Formula & System & Method & Remark & Result \\
\hline
Sn(NMe2)4 adsorbed on amorphous InGaZnO4 with 6.9 OH per nm² & adsorbed as the whole molecule, 0.86 per square nanometre & r²SCAN+rVV10 & one small patch, and a learned potential made the glass; the surface is metastable, as it has a lower form; at best metastable, as a reacted form is lower in r2SCAN+rVV10 & adsorbate charge state from Bader charge analysis (net charge, electron gain negative) 0.19 e; vacuum level shift ΔE_vac due to adsorption -0.83 eV \\
wurtzite GaN with 16.7% B on the cation sublattice & (0001) growth plane, +2% biaxial strain, disorder represented by a single quasi-random Ga40B8N48 supercell & LDA & not checked against measurements & low-frequency dielectric constant for E ⊥ c, clamped cell 11.19; static dielectric tensor component ε_33 at fixed strain 11.28 \\